Simulation summary

## Pt5Pd (space group C2/m, No. 12), -1.5% [010] uniaxial strain
CHGNet 0.3.0 (machine-learned potential) results
strain energy Es: 1.013 meV/atom
uniaxial stress (+ tensile, − compressive): -1.370 GPa

## NaCsBr2 (space group P4/nmm, No. 129), -0.75% isotropic strain within the (001) plane
mTASK results
CBM effective mass: 0.42 mₑ

## Nb5TaP6 (space group Amm2, No. 38)
DFT (PBEsol) results
V/N: 15.5 A^3/atom

## PbSnV6 (space group Pm-3, No. 200)
HSE06 hybrid DFT results
E_form: 0.00 eV per atom

## HfZrTa2NbC5 (space group Imm2), +3% biaxial strain in the (001) plane
LAK results
density of states within about 0.2 eV of the Fermi energy: 0.291 states/eV per atom

## SnZnCu2S4 (space group Aem2, No. 39)
DFT (PBEsol) results
density of states within about 0.4 eV of the Fermi energy: 0.262 states/eV per atom
configurational energy (I-4 ordering taken as zero): 74.22 meV/atom

## CO2 (space group P42/mnm, No. 136)
PBEsol+D3 results
lowest zone-center optical phonon frequency (negative if imaginary): 93.31 cm-1

## FeSi (space group P63/mmc, No. 194), input structure: wurtzite (B4)
WC results
density of states within about 0.2 eV of the Fermi energy: 1.092 states/eV per atom
mean Fermi speed: 2.774 10⁵ m/s
spin polarisation of the electronic states near the Fermi level: -50.29 %
maximum spin magnetic moment on a single atom: 1.363 Bohr magnetons

## Si3NbO8 (space group Cmmm, No. 65)
DFT-LDA results
theoretical Eg: 0.00 eV

## Zr3HfSTe7 (space group P3m1, No. 156), -0.8% isotropic strain within the (0001) plane
rev-vdW-DF2 results
density of states within about 0.4 eV of the Fermi energy: 0.347 states/eV per atom
strain energy Es: 0.932 meV/atom
mean in-plane normal stress in the tension-positive convention: -0.624 GPa

## TmCsO2 (space group R-3m, No. 166)
HSEsol results
magnetic moment per atom: 0.50 μB per atom

## BaLa2Ir (space group R-3m), +1% biaxial strain in the (0001) plane, other dimensions held
PET-OMat-S (machine-learned potential) results
strain energy Es: 1.583 meV/atom
mean in-plane normal stress in the tension-positive convention: 0.604 GPa